First-principles data

compound & space group & system & method & remark & result & measured \\
\hline
TaOTe & Cmmm, #65 & - & GGA-PBEsol & doubtful: it includes the strain energy of another functional's geometry & formation energy from the elements -1.19 eV/atom & - \\
Hf4TaC5 & R-3m & - & GGA-PBE & - & formation energy from the elements -0.96 eV/atom & - \\
GaAs & P6$_{3}$/mmc, #194 & - & rSCAN & - & DOS within ~0.2 eV of E$_{F}$ 0.397 states/eV per atom; relative energy vs. the sphalerite-type polymorph 456.3 meV per atom & - \\
ordered AlP$_{0.5}$As$_{0.5}$ & R3m, #160 & - & PET-OMat-S (machine-learned potential) & - & frequency of the lowest Γ-point optical mode (negative values denote imaginary frequencies) 61.15 1/cm & - \\
GeSi4 & R3m & -0.75% uniaxial strain along [11-20] & Tersoff (force field) & - & V/N 20.4 Å³ per atom & - \\
ordered Hf$_{0.5}$Zr$_{0.5}$N & P4/mmm, #123 & - & PET-OMat-S (machine-learned potential) & without LO-TO splitting & highest optical phonon frequency at Γ 486 1/cm & - \\
CuAu-ordered AgInSe2 & P-4m2 & - & GGA-PBEsol & - & formation energy from the elements -0.36 eV/atom & AgInSe2 (I-42d): formation enthalpy = -241.8 kJ/mol \\
Ni$_{2}$CoFe & Pmmm, #47 & - & GGA-PBEsol & - & net magnetization 1.39 μB/atom & - \\
PbY$_{3}$C & Pm$\bar{3}$m, #221 & - & SCAN & - & V/N 23.5 Å³ per atom & - \\
In$_{2}$S$_{3}$ & - & two-dimensional structure, on the lattice of Sb2S3 & HSEsol & - & calculated lowest direct bandgap 2.597 eV & - \\
ordered Ga$_{0.75}$Al$_{0.25}$As$_{0.75}$Sb$_{0.25}$ & Cm, #8 & - & r²SCAN & - & cell length a 13.58 angstrom; b lattice parameter 4.094 angstrom; unit-cell parameter c 7.091 angstrom; density 4.984 g cm⁻³; mean nearest-neighbour (NN) spacing 2.475 angstrom; β (conventional cell) 100.0 ° & - \\
VHfO$_{4}$ & Pmmn, #59 & at 8 GPa & GGA-PBEsol & - & cell length a 3.385 angstrom; b lattice parameter 3.435 angstrom; unit-cell parameter c 9.900 angstrom; density 8.464 g cm⁻³; mean nearest-neighbour (NN) spacing 1.965 angstrom; average nearest-neighbor distance at the 4-coordinate V site 1.930 angstrom & - \\
AgNiCu$_{2}$ & F$\bar{4}$3m, #216 & - & GGA-PBE & - & V/N 13.2 Å³ per atom & - \\
SnHfSe$_{4}$ & - & two-dimensional structure & GGA-PBEsol & - & DOS within ~0.2 eV of E$_{F}$ 0.197 states/eV per atom & - \\
Ti$_{4}$WC$_{5}$ & R$\bar{3}$m, #166 & - & GGA-PBE & - & cell length a 3.065 angstrom; unit-cell parameter c 37.73 angstrom; density 7.068 g cm⁻³; mean nearest-neighbour (NN) spacing 2.163 angstrom; shortest Ti–neighbor distance in the first coordination shell 2.155 angstrom; distance from Ti to its farthest first-shell neighbor 2.184 angstrom & - \\
smithsonite (ZnCO$_{3}$) & - & - & LDA & - & hole effective mass (harmonic mean over directions) 1.696 m_e & - \\
NbTaO$_{5}$ & C2/m, #12 & -1.2% uniaxial strain along [010] & HSE06@PBE & - & calculated band-gap energy 3.93 eV & - \\
GaAuSe$_{2}$ & P3m1, #156 & - & GGA-PBE & - & DOS within ~0.2 eV of E$_{F}$ 0.242 states/eV per atom; average v$_{F}$ 3.703 10⁵ m/s & - \\
SnTe & - & two-dimensional structure & HSE06@PBE & - & ionisation energy 3.87 eV & - \\
PbGaAlTe4 & I222 & - & LDA & doubtful: it includes the strain energy of another functional's geometry & formation energy from the elements -0.30 eV/atom & - \\
MnGaTe2I & P2/m & - & GGA-PBEsol & doubtful: it relaxed to a cell whose proportions differ from the given one's by over 8% & formation energy from the elements -0.02 eV/atom & - \\
SnTl$_{2}$Cl$_{6}$ & Fm$\bar{3}$m, #225 & on the lattice of K2SnCl6 & GGA-PBE & doubtful & hole effective mass (harmonic mean over directions) 1.789 m_e & - \\
NbS$_{2}$ & - & two-dimensional structure, on the lattice of NbSe2 & GGA-PBE & - & mean nearest-neighbour (NN) spacing 2.518 angstrom; height difference Δz between the highest and lowest atoms 3.044 angstrom; average nearest-neighbor distance at the 3-coordinate S site 2.518 angstrom & - \\
TiSiO$_{4}$ & P2, #3 & - & rigid-ion Morse (force field) & - & V/N 15.5 Å³ per atom & - \\
CdH$_{2}$O$_{2}$ & - & two-dimensional structure & GGA-PBE & doubtful & ionisation energy 4.51 eV & - \\
KH$_{2}$PO$_{3}$Te & Cm, #8 & - & GGA-PBEsol & without LO-TO splitting & highest optical phonon frequency at Γ 2277 1/cm & - \\
SnHfS$_{2}$Se$_{2}$ & P3m1, #156 & -1% biaxial strain in the (0001) plane & HSE06@PBE & - & calculated lowest direct bandgap 1.710 eV & - \\
KYCu2O4 & Amm2 & - & LDA & - & formation energy from the elements -1.75 eV/atom & - \\
CoMgO$_{2}$ & R$\bar{3}$m, #166 & at 8 GPa & rigid-ion Morse (force field) & - & V/N 9.1 Å³ per atom & - \\
MoSSe & P$\bar{6}$m2, #187 & P-6m2 order with 30% unlike pairs & PET-OMAD-S+D3(BJ) (machine-learned potential) & - & energy difference ΔE with respect to the P3m1 ordered configuration -0.082 meV per atom & - \\
CsCl-type CoSi & Pm-3m & - & PET-OMat-S (machine-learned potential) & - & V/N 10.8 Å³ per atom & - \\
NbTiSr$_{2}$O$_{6}$ & P4/mmm, #123 & - & PET-OMat-S (machine-learned potential) & - & V/N 13.0 Å³ per atom & - \\